Computed values

According to r²SCAN+rVV10, the reaction Ga(CH3)3(g) → Ga(CH3)2* + CH3* (dissociative adsorption) at two neighbouring rebonded atoms at a step's foot (bare Si and bare Si) on otherwise H-saturated Si(001)(2×1) containing rebonded SB steps (4.73 nm² surface cell) has a ZPE contribution to the overall reaction energy, from the separated reactants to the product of 0.07 eV.